| Crystal | Case | Functional | d_min(F–Ga) at the defect [Å] |
|---|---|---|---|
| alpha-gallium nitride | tin substitutional on gallium neighboring fluorine in an interstitial position, charge +1, C1 symmetry | PBEsol at r2SCAN's lattice | 1.911 |